RPBE on rescaled rev-vdW-DF2 geometries gives subsurface nitrogen occupying an interstitial position in Al-terminated RuAl(100) (the most weakly bound atom of an adsorbed layer of 9.8 N atoms/nm² (7 per cell), with the others left on the surface, most stable site up to 2.15 Å deep) (remark: the same calculation in rev-vdW-DF2 missed its lab check on pure metals) an energy referenced to nitrogen adsorbed on the surface of 1.42 eV.
RPBE on rescaled rev-vdW-DF2 geometries predicts that an interstitial N atom beneath the Ir(111) surface (the most weakly bound atom of an adsorbed layer of 10.3 N atoms/nm² (6 per cell), with the others left on the surface, most stable site 2.15 to 4.3 Å deep) (remark: the same calculation in rev-vdW-DF2 missed its lab check on pure metals; reference state: metastable, as a structure with two adatoms bonded lies lower) has an energy referenced to nitrogen adsorbed on the surface of 1.63 eV.